DFT results

r2SCAN gives a C substitutional on Si next to an As substitutional on Si in alpha-quartz silicon(IV) oxide (in the q = +1 charge state) a Bader atomic charge at a single O site (distance to defect centre: 3.3 Å) of -1.38 e, a Bader atomic charge at a single Si site (distance to defect centre: 3.5 Å) of 3.24 e, a Bader atomic charge at a single Si site (distance to defect centre: 3.6 Å) of 3.23 e, a Bader atomic charge at a single Si site (distance to defect centre: 3.9 Å) of 3.23 e, a Bader atomic charge at a single Si site (distance to defect centre: 4.0 Å) of 3.23 e and a Bader atomic charge at a single O site (distance to defect centre: 4.8 Å) of -1.62 e. PBEsol gives randomly placed interstitial N atoms in aluminium (Fm-3m) (defect-to-lattice-site ratio 12.0:100) a typical N–N NN distance of 3.13 Å, a typical shortest N–Al distance for each N atom of 1.87 Å and a typical Al–Al NN distance of 2.79 Å. B2GP-PLYP-D3(BJ)//ωB97X-D3(BJ) gives the gas-phase dissociative electron attachment e⁻ + SiMe3(NHtBu) → SiMe2(NHtBu)⁻ + CH3 (remark: not checked against measurements) a reaction threshold energy from thermochemistry at 0 K of 3.02 eV. rev-vdW-DF2 predicts that CH3C(O)CHC(CH2)O adsorbed on Ni/Si-terminated NiSi(010) (axes b < a < c) (remark: this method missed its lab check) has a ΔE_form with CH4, H2O and H2 gases as the energy reference of 2.98 eV. r2SCAN on r2SCAN+rVV10 geometries gives the (Mg_Al + Hf_Al) pair at the 180° (11-20) DW in wz-AlN (IDB in the armchair configuration, complex in the 0 charge state occupying (0.333, 0.667, 0) and (-0.667, -0.333, 0) of the nonpolar parent structure, one every 107 Å² of wall) (remark: not checked against measurements) a defect binding energy at the domain wall, where positive values favor binding of -0.009 eV and a magnitude of ΔE between the domains on either side of the wall of 0.000 eV. RPBE predicts that Ag segregant at the Σ11 (113)[1-10] STGB in fcc Cu (1 solute atom per 0.85 nm²) (remark: the same calculation in r2SCAN missed its lab check) has an energy change on moving the solute from a substitutional site in bulk Cu to the most stable segregation site of -0.21 eV. HSE06 gives a vacant C site next to an O substitutional on C in 4H-carborundum (P63mc) (in the energetically most favorable arrangement on its migration route) (remark: a rival form or path lies close; not checked against measurements) an Ω_rel at q = 0 of -1.7 Å^3. B2GP-PLYP-D3(BJ)//ωB97X-D3(BJ) predicts that the gas-phase dissociative ionization e⁻ + Ta(NtBu)(NEt2)3 → Ta(NtBu)(NEt2)2 + NEt2⁺ (rearranged) + 2 e⁻ (remark: not checked against measurements) has a reaction threshold energy from thermochemistry at 0 K of 9.20 eV. r2SCAN+rVV10 gives magnesium-doped ZrO2 in the polar Pca2_1 phase, Mg on 3.12% of cation sites with compensating V_O on 1.56% of O sites ((111) film, -1% biaxial strain, one Zr31MgO63 SQS) a V per cation of 33.55 Å^3, a mean polar shift of the anions from ideal fluorite positions of 0.281 Å and an average biaxial film stress σ_f (compressive negative) of -3.3 GPa. optB88-vdW//rev-vdW-DF2 gives cyclo[CH(O)CHCHCHCH](ads) on W(110) (remark: the same calculation in rev-vdW-DF2 missed its lab check) a ΔE_form with H2O, CH4 and H2 gases as the energy reference of 3.26 eV. HSE06 on r2SCAN geometries predicts that a Ga atom (bonded to 4 O; 3.17 Å from the defect) at an O vacancy holding two H (charge 0; as two H on metals; the missing O was bonded to 2 In and 1 Zn; nearest metals In at 2.0 Å, Zn at 2.1 Å, In at 2.1 Å, Zn at 3.6 Å and Zn at 3.6 Å) in amorphous InGaZnO4 of low density (5.53 g/cm³) (remark: such values missed their lab check; a learned potential made the glass) has a gallium-71 quadrupolar coupling C_Q of 20.0 MHz. DD-PBE0 on HSE06 geometries predicts that an O substitutional on P in zinc-blende gallium monophosphide (F-43m) (charge 0, spin 1/2, about C3v symmetry, nucleus: P with 4 Ga at 2.36 to 2.38 Å, 8.03 Å from the atom with the most spin, mean of 6 alike) (remark: the isotropic part lacks core polarization) has an A_iso(³¹P) of 9.00 MHz and an anisotropic part of the ³¹P hyperfine tensor, (A∥ − a_iso)/2 of 0.87 MHz. HSE06 (partly with r2SCAN force constants) + T-matrix and Boltzmann transport predicts that a H substitutional on O in m-zirconium(IV) oxide (O_3c site, defect charge +1, N_def = 1×10²⁰ cm⁻³, scattering by carriers omitted) (remark: the same calculation in r2SCAN missed its lab check on dopants that give free carriers; the defect's scattering is probably a little low; the host's anharmonic force constants fit less well than usual) has an average phonon-defect relaxation rate 1/τ at 1.5 THz, force-constant change only of 0.44 ns⁻¹, an average phonon-defect relaxation rate 1/τ at 2 THz, force-constant change only of 1.5 ns⁻¹, an average phonon-defect relaxation rate 1/τ at 3 THz, force-constant change only of 9.4 ns⁻¹, an average phonon-defect relaxation rate 1/τ at 4 THz, force-constant change only of 30 ns⁻¹, an average phonon-defect relaxation rate 1/τ at 6 THz, force-constant change only of 58 ns⁻¹ and an average phonon-defect relaxation rate 1/τ at 8 THz, force-constant change only of 85 ns⁻¹. HSE06 on r2SCAN geometries gives a Zn atom (bonded to 4 O; 2.75 Å from the defect) at an O vacancy holding one H (charge -1; as H on metal; the missing O was bonded to 1 Ga and 2 Zn; nearest metals Zn at 2.0 Å, Zn at 2.0 Å, Ga at 2.1 Å, In at 2.6 Å and Ga at 3.3 Å) in non-crystalline In–Ga–Zn oxide with [In]:[Ga]:[Zn] = 5:1:3 (remark: such values missed their lab check; a learned potential made the glass; metals trap two of the electrons, and in HSE06 such forms are almost never as stable as charge +1) a ⁶⁷Zn quadrupole coupling constant (C_Q) of 39.4 MHz. rev-vdW-DF2//r2SCAN+rVV10 predicts that the reaction Cl* + SiMe3(NMe2) → NMe2* + SiMe3Cl (SiMe3(NMe2) = (dimethylamino)trimethylsilane) on chlorinated monoclinic HfO2(-111) surface with 2.3 terminal and 6.9 bridging Cl atoms per nm² (in-plane cell area 1.31 nm²) (remark: not checked against measurements; includes the strain of a crowded layer) has an E(adsorbed products) − E(separated reactants) of 0.17 eV, an overall reaction energy, separated reactants to separated products of 0.52 eV and a desorption energy E_des of the gas-phase product of 0.35 eV. ωB97M-V/SMD//B3LYP-D4 gives the first transition state in the aqueous cleavage of the Si-O bond of Si((CH2)3NH2)(OH)2-OSiH3 (a cluster model of a low-k film or a silane's monolayer) by HF with H3O⁺ (3 further explicit waters, etchant at 1 mol/L, its parts already together, associative path; at this point: Si-F forms) a Wiberg bond index of the Si–O bond to the leaving group of 0.65, an IAO atomic charge at the Si centre of 1.79 e, a charge of the departing O atom in the intrinsic atomic orbital basis of -1.03 e and a Wiberg index for the partially formed Si-F bond of 0.21.